Simulation summary

formula & symmetry & system & observed & theory & calculated energy gap [eV] \\
\hline
CaZnF$_{4}$ & P4/mmm, #123 & - & - & HSE06@PBE & 6.3 \\
HfZr3O8 & P-4m2 & -0.8% biaxial strain in the (001) plane & - & rev-vdW-DF2 & 4.2 \\
TiMoCN & P3m1, #156 & uniaxial [1-100] strain of +1%, laterally clamped & - & DFT-LDA & 0.0 \\
Li$_{8}$SrCdB$_{4}$O$_{12}$ & P2/m, #10 & - & - & HSE06@PBE & 5.3 \\
rutile-type CaBr$_{2}$ & P4$_{2}$/mnm, #136 & -2% [110] uniaxial strain & - & HSE06@PBE & 5.9 \\
Ga$_{3}$Al$_{2}$Sb$_{5}$ & I-4m2, #119 & - & Al0.4Ga0.6Sb (alloy, F-43m): band gap 1.16 eV (300 K, cast ingot, p-type 8.6e17 to 2.8e18 cm-3, optical) & PBE0 & 1.3 \\
WMoS$_{3}$Se & P3m1, #156 & (0001) plane strained biaxially by -1.5% & - & DFT (PBE) & 0.8 \\
Sc$_{2}$Ge$_{3}$Te$_{6}$ & R3m, #160 & (0001) plane strained biaxially by +1% & - & rev-vdW-DF2 & 0.0 \\
SrIn$_{2}$As$_{2}$ & P6$_{3}$/mmc, #194 & uniaxial [11-20] strain of -3.6%, laterally clamped & - & HSE06 hybrid DFT & 0.5 \\
SnGeO$_{4}$ & Cmmm, #65 & - & - & RPBE & 1.1 \\
WMoN$_{2}$ & P6$_{3}$/mmc, #194 & +1.5% biaxial strain in (0001), no Poisson relaxation & - & DFT (PBEsol) & 0.0 \\
CoNi3Si4 & R3 & +2% biaxial strain in the (0001) plane & - & r2SCAN meta-GGA & 0.0 \\
CdZnS$_{2}$ & P-4m2, #115 & (001) plane strained biaxially by +0.75% & - & PBE+D3 & 1.5 \\
Mg$_{4}$CdZnO$_{6}$ & P-3m1, #164 & +2% [11-20] uniaxial strain & - & HSE06@PBE & 3.9 \\
Ruddlesden–Popper Sr$_{3}$V$_{2}$O$_{7}$ & - & - & - & LAK & 0.0 \\
Hf2TiNbN4 & Cmmm & - & - & r2SCAN meta-GGA & 0.0 \\